| formula | symmetry | case | theory | remark | result |
|---|---|---|---|---|---|
| clean bixbyite In2O3(111) surface | - | Cl atom (in Cl4Ta; bonded to Ta, and to In of the surface; Cl-Ta 2.55 Å, Cl-surface In 2.51 Å) of reacted TaCl5 (split into Cl4Ta (on In and O) and Cl (on In)), coverage 0.56 per nm² | PBEsol ΔSCF on r2SCAN+rVV10 geometries | not checked against measurements; other products may be lower | core-level Cl 2p3/2 binding-energy shift (relative to Cl bonded to Ta in gaseous TaCl5, a mean over 5 such atoms) -1.86 eV |
| ζ-Nb2O5 | - | strontium-for-niobium substitution, with the pure elements as reservoirs | hybrid DFT (HSE06) | a hybrid suits this metal reservoir poorly; not checked against measurements | formation energy with Fermi level in mid gap 5.11 eV; most stable charge with Fermi level in mid gap -3 e; formation energy with Fermi level at valence band top (charge +3) 1.84 eV; formation energy with Fermi level at valence band top (charge +1) 4.17 eV; formation energy with Fermi level at valence band top (charge 0) 5.76 eV; formation energy with Fermi level at valence band top (charge -1) 7.47 eV |
| CoSi2 | - | loosely packed step along the [11-2] direction on the (111) facet, fluorite structure, unreconstructed, terrace ending in a whole Si-Co-Si layer, one layer high, from the vicinal (597) surface with terraces 13.2 Å wide, lowest-energy edge termination in PBEsol at midway chemical potentials, whose least coordinated atom is Si with 5 neighbours, with 1 more Si atom per period than the crystal and its terraces would have | r2SCAN+rVV10 on rescaled PBEsol geometries | rough, as it depends on the slab's thickness; such dipoles came out smaller than the few measured ones | step dipole moment per period (positive if it lowers the work function) 0.328 D |
| α-Ge | - | substitutional nitrogen dopant complexed with a substitutional tin dopant, at the measured lattice, charge 0, C3v symmetry, local vibrational mode: the 2nd highest of 2, 2-fold degenerate | DFT (r2SCAN) | - | harmonic wavenumber 363 cm-1; harmonic wavenumber (64-site cell, one k-point) 364 cm-1; harmonic wavenumber (¹⁵N in place of ¹⁴N at the defect's N) 352 cm-1 |
| non-crystalline In-Zn oxide of metal composition In:Zn = 1:1 | - | Zn atom (bonded to 5 O at 1.98 to 2.17 Å), defect-free, quenched sample 6 | HSE06 on r2SCAN geometries | such values missed their lab check; a learned potential made the glass | quadrupole coupling C_Q of ⁶⁷Zn 21.6 MHz |
| hydroxylated monoclinic HfO2(-111) surface carrying 2.3 terminal and 2.3 bridging OH per nm², modified by Cl substitution of OH at 3.1 per nm² | - | recoil ejection of HfCl2 from the surface, kick along the outward normal to the group HfCl2 as a whole with ligands that it shared with its neighbours, which has 5 Hf-O and 3 Cl-Hf bonds to the surface and whose Hf lies 1.83 Å below the highest atom, 1.31 nm² cell at 0 K | RPBE on r2SCAN geometries | not checked against measurements | frozen-atom removal energy (to take neutral HfCl2 far away with every atom frozen) 16.65 eV |
| dissociation of adsorbed H2O into adsorbed OH and H on PF3-precovered Ru(0001) (2.9 PF3 per nm²) | - | 1.02 nm² cell | rev-vdW-DF2 | - | O-H distance in the transition state (breaking bond) 1.45 Å; magnitude of the transition state's imaginary frequency (rigid slab) 1149 cm-1; net Bader charge on the adsorbate in the transition state -0.32 e; zero-point correction to the forward barrier -0.21 eV |
| step C2H5* → CH3* + CH2* on the tetragonal polymorph of MoSi2, (110) facet, Mo/Si-terminated | - | - | harmonic transition-state theory on RPBE//rev-vdW-DF2 | - | log10 of the forward rate constant in s⁻¹ (200 °C) -3.3; log10 of the forward rate constant in s⁻¹ (300 °C) -0.4; log10 of the forward rate constant in s⁻¹ (400 °C) 1.6; log10 of the backward rate constant in s⁻¹ (300 °C, per site at unit coverages) 0.6 |
| InGaZnO4 | P2/m | gallium-on-zinc antisite complexed with a vacancy on the indium sublattice, with its cations ordered, on the In site with 6 O neighbours at a mean 2.19 Å, net spin 1 μB at charge +1 and 2 μB at charge 0, in a metastable form at charge +1 | hybrid DFT (HSE06) | may be a broken-symmetry spin state; one charge is never the lowest (negative U); the same atoms are lower as another defect; from an extrapolated curve; such values missed their lab check | relaxation energy (charge +1, from the geometry of charge 0) 1.12 eV; Huang Rhys factor (charge +1, from the geometry of charge 0) 37 |
| monoclinic P21/c ZrO2 co-doped with Mg (6.25%) and Nb (12.5%) on the cation sublattice | - | stress-free, one quasi-random Zr26Nb4Mg2O64 cell | hybrid DFT (HSE06) | not checked against measurements | mean optical permittivity 4.58 |
| amorphous In-Ga-Zn oxide (In:Ga:Zn = 1:1:4) | - | O atom (bonded to 3 Zn; 3.49 Å from the defect) at interstitial H (charge -1; as a hydroxyl; nearest metals Zn at 2.3 Å, Zn at 2.5 Å, Zn at 2.5 Å, Zn at 2.6 Å and Ga at 2.9 Å) | DFT (r2SCAN) | such values missed their lab check; a learned potential made the glass; it may ionize in a larger cell; metals trap two of the electrons, and in HSE06 such forms are almost never as stable as charge +1; includes a lasting rearrangement of the glass | quadrupole coupling C_Q of ¹⁷O 5.02 MHz; field-gradient asymmetry η 0.49 |
| thermal ALD cycle Ni(acac)2 → AlI3 → H2 for Ni2Al3 on the Al-terminated (10-11) face of Ni2Al3 | - | doses: 10 Pa for 2 s then 100 Pa for 10 s then 100 Pa for 10 s, with 5 s purges, acac: acetylacetonate | a mean-field microkinetic model on RPBE//rev-vdW-DF2 (worse than guessing on published processes) | this model missed its lab check; the precursor already loosens a ligand as it lands; the model has no sink for the precursor's carbon, so any that stays limits growth; saturation is unsure, as dense layers rebuild the surface; no growth of Ni2Al3, with solid C favoured; that may be false, as this functional puts deposition too far uphill | net Al growth per cycle (300 °C) -0.015 atoms/nm²; net Ni growth per cycle (300 °C) -0.010 atoms/nm² |
| conversion of one adsorbed N2H4 to 2 adsorbed NH2 species on the molybdenum (321) surface precovered by CH2CHCH2 at an areal density of 2.7 per nm² | - | 1.11 nm² cell | rev-vdW-DF2 | not checked against measurements; the layer rearranges into a higher form than its reference, and a lower one may exist | reaction energy (each species adsorbed separately) -3.31 eV |
| structurally distorted (100)-oriented cubic TaN with a bare surface | - | N atom (bonded to 2 C and W, and to Ta of the surface; one of 2 alike) of intact adsorbed W(NtBu)2(NMe2)2, coverage 0.65 per nm² | r2SCAN on r2SCAN+rVV10 geometries | the thin slab distorts; the surface is metastable, as it has a lower form; at best metastable, as a reacted form is lower; a bond of the surface opens | Bader charge of N (ground state) -1.26 e; Bader charge of N (with the core hole, counting its charge) -1.20 e; adsorbate's gain of Bader electrons with the core hole (which overstates the charge transfer) 0.59 |
| the reaction HF* → F* + H* on Ir(100) | - | - | harmonic transition-state theory on r2SCAN+rVV10//rev-vdW-DF2 | the same calculation in rev-vdW-DF2 missed its lab check on barriers | log10 of the forward rate constant in s⁻¹ (200 °C) 7.5; log10 of the forward rate constant in s⁻¹ (300 °C) 8.0; log10 of the forward rate constant in s⁻¹ (400 °C) 8.4; log10 of the backward rate constant in s⁻¹ (300 °C, per site at unit coverages) 4.0; log10 of the reaction probability per collision from the gas (300 °C) -2.7 |
| non-centrosymmetric orthorhombic Pca21 HfO2 co-substituted with N on 1.56% of the anion positions and F on 1.56% of the anion positions | - | stress-free, Hf32O62NF cell, uniform polarization reversal with the polar and spacer layers swapping roles | r2SCAN+rVV10 | this method missed its lab check; another path to the same state is lower; real films switch at far lower fields | intrinsic coercive field from the path's steepest slope (forward) 18.0 MV/cm; intrinsic coercive field from the path's steepest slope (backward) 14.5 MV/cm |
| non-crystalline Ga-Zn oxide of metal composition Ga:Zn = 1:5 | - | Zn atom (with a share of the trapped electrons; neighbours O at 1.94, 2.04 and 2.08 Å; nearest metal Zn at 2.40 Å; 4.01 Å from the defect) at interstitial H (charge -1; as a hydroxyl; nearest metals Zn at 2.3 Å, Zn at 2.3 Å, Ga at 2.4 Å, Zn at 2.4 Å and Zn at 2.6 Å) | DFT (r2SCAN) | a learned potential made the glass; it may ionize in a larger cell; metals trap two of the electrons, and in HSE06 such forms are almost never as stable as charge +1 | gain of s electrons in the atom's sphere (relative to the same atom without the defect) 0.07 |
| metathesis reaction VCl4 + SiH2I2 → VCl3I + SiH2ClI in the gas phase | - | - | transition-state theory with Eckart tunneling on r2SCAN-D4//ωB97X-D3(BJ) | not checked against measurements | log10 of the rate constant in cm³ molecule⁻¹ s⁻¹ (100 °C, high-pressure limit) -27.7; log10 of the rate constant in cm³ molecule⁻¹ s⁻¹ (200 °C, high-pressure limit) -25.0; log10 of the rate constant in cm³ molecule⁻¹ s⁻¹ (300 °C, high-pressure limit) -23.2; log10 of the rate constant in cm³ molecule⁻¹ s⁻¹ (400 °C, high-pressure limit) -21.9 |
| 4H-SiC | P63mc | C on Si's site next to F on C's site, on the hexagonal site of Si and the quasi-cubic site of C, net spin 1 μB at charge 0 and 0 μB at charge -1 | HSE06 + one-dimensional multiphonon theory | from an extrapolated curve; other routes probably dominate; such values missed their lab check badly, and real capture can be far faster | direct multiphonon capture cross-section at 300 K (hole capture at charge -1) 1.1e-23 cm²; direct multiphonon capture cross-section at 150 K (hole capture at charge -1) 3.1e-24 cm²; direct multiphonon capture cross-section at 450 K (hole capture at charge -1) 8.1e-23 cm²; direct multiphonon capture coefficient at 300 K (hole capture at charge -1) 1e-16 cm³/s; activation energy of the capture cross-section near 300 K (hole capture at charge -1) 0.10 eV |
| clean GaN(10-10) | - | C atom (in C2H5; bonded to 3 H and C; 2.7 Å above the adsorbate-free surface's top heavy atom) of reacted AlEt3 (split into C2H5Al (on Ga and N) and 2 × C2H5 (on Ga)), coverage 1.01 per nm² | PBEsol ΔSCF on r2SCAN+rVV10 geometries | its lab check passed, but had no case like this; other products may be lower | core-level C 1s binding energy (from the vacuum level of the adsorbate-free surface, calibrated to one measured line) 289.29 eV |
| glassy MgSiO3 | - | one triplet O2 molecule, at one cell's lowest site, centred 2.33 Å from the nearest atom of the undisturbed glass, closest contact O to O 2.63 Å | rev-vdW-DF2 on r2SCAN+rVV10 geometries | not checked against measurements; a learned potential made the glass; the search can miss sites where the gas takes an electron or reacts | solution energy (from the free gas, negative if bound) 0.29 eV |
| initially bare InP(110), after adsorbing 2.7 N per nm² | - | removal of one surface atom as In(g), 1.47 nm² cell | r2SCAN+rVV10 | not checked against measurements; a rebuilt layer, which a real surface needn't reach; an upper bound | removal energy (at the easiest site found, with any ligands taken from the surface) 3.96 eV |
| HfZrO4 | Pc | C on O's site next to Si on Hf's site, polar orthorhombic phase, Hf and Zr in alternate (001) planes, charge -2, at a 4-fold site of O, C1 symmetry, local vibrational mode: the highest of 3 | RPBE at r2SCAN's lattice | its lab check passed, but had no case like this; the structure may be metastable in r2SCAN | harmonic wavenumber 891 cm-1 |
| one Zr atom on free-standing monolayer 1T-ZrS2 with two S vacancies, one in each face and as close as they can be | - | - | HSE06+rVV10 on r2SCAN+rVV10 geometries | not checked against measurements; the empty opening is metastable; assumes that the spin changes freely | barrier to pass through the sheet from where it lands 1.96 eV; barrier to pass through the sheet from its deepest site 2.40 eV |
| AuAl2 | Fm-3m | S trapped at a vacancy of Al, S next to 4 Au and 6 Al, including the vacancy's formation, S taken from H2S with release of H2, removed Al referred to the pure element | r2SCAN+rVV10 on rescaled r2SCAN geometries | not checked against measurements | solution energy (without zero-point energy) 1.66 eV; solution energy (with zero-point energy from r2SCAN) 1.55 eV |
| non-crystalline In-Ga oxide of metal composition In:Ga = 1:5 | - | Ga atom (bonded to 4 O and 1 H; to 4 O without the defect; 1.72 Å from the defect) at interstitial H (charge -1; as H on metal; nearest metals Ga at 1.6 Å, Ga at 1.7 Å, Ga at 2.7 Å, Ga at 3.1 Å and Ga at 3.1 Å) | HSE06 on r2SCAN geometries | such values missed their lab check; a learned potential made the glass; usually not the lowest form at this charge | quadrupole coupling C_Q of ⁷¹Ga -5.9 MHz |
| amorphous Si2N2O | - | reaction Si-N + HCl → Si-Cl + H-N of one molecule with one Si-N bond, at one 1.73 Å bond picked for a low transition state, with the attacked Si bonded to 1 O and 3 N, and the leaving N to 3 Si at angles of 93° and 156° to the bond | r2SCAN+rVV10 | a learned potential made the glass | calculated gap of the cell at Γ (before the molecule comes) 3.21 eV; calculated gap of the cell at Γ (with the molecule beside it, before it reacts) 3.21 eV |
| hexagonal La2O3 | P-3m1 | Hf on La's site next to Sr on La's site, charge +1, spin 1/2, about C1 symmetry, nucleus: O with 1 Hf at 2.01 Å and 3 La at 2.52 to 2.81 Å, part of the defect, 2.42 Å from the atom with the most spin | hybrid DFT (HSE06) | a lower, rearranged state exists | isotropic ¹⁷O hyperfine coupling a -41.2 MHz; axial ¹⁷O hyperfine coupling b (A∥ = a + 2b) -36.4 MHz; quadrupole coupling eQVzz/h of ¹⁷O -3.61 MHz; field-gradient asymmetry η 0.24; net spin on the atom (in its Voronoi cell) 0.222 electrons; net s spin on the atom (in its PAW sphere) 0.007 electrons |
| H2(ads) → 2 H(ads) on Al/Ni-terminated NiAl(110), N(CH3)2 precoverage 4.3 nm⁻² | - | 0.94 nm² cell | r2SCAN+rVV10//rev-vdW-DF2 | the same calculation in rev-vdW-DF2 missed its lab check on clean surfaces' barriers; the barrier may be far too high, as the path may not begin at the reactant's lowest pose; any barrier to entering the layer is left out | energy of the transition state relative to the gas-phase reactant -0.01 eV |
| zinc-blende GaAs | F-43m | interstitial Mo, in its lowest form at each charge | DD-r2SCAN | - | transition level above valence band (+1/0) 0.83 eV; pressure coefficient of the transition level's height above the valence band (+1/0) -14 meV/GPa; pressure coefficient of the transition level's depth below the conduction band (+1/0) 128 meV/GPa |
| Ni(PF3)4 adsorbed on Ni-terminated δ-Ni2Si(100) (axes b < a < c) | - | - | r2SCAN+rVV10//rev-vdW-DF2 | the same calculation in rev-vdW-DF2 missed its lab check on binding energies; some starts fell apart, so it may be short-lived | harmonic free energy of adsorption at 10 Pa (200 °C) 0.51 eV |
| Ti–N bond cleavage in Ti(OH)3-NHTi(OH)3 (a cluster model of an oxidized titanium nitride surface) by HBr in aqueous solution | - | 3 further explicit waters, etchant at 1 mol/L, its parts already together, a path on which the metal first binds the new group | ωB97M-V/SMD//B3LYP-D4 | this method missed its lab check; includes the metal's uptake of water; the metal may hold too few waters; forms with a further bridge, which can be much lower, were left out | electronic energy of the reactant complex relative to the separated reactants -139.2 kJ/mol; electronic energy of the first transition state relative to the separated reactants (Ti-Br forms) -112.0 kJ/mol; electronic energy of the intermediate relative to the separated reactants (with the bond whole and a new group other than water on the metal) -128.9 kJ/mol; electronic energy of the product complex relative to the separated reactants -175.3 kJ/mol |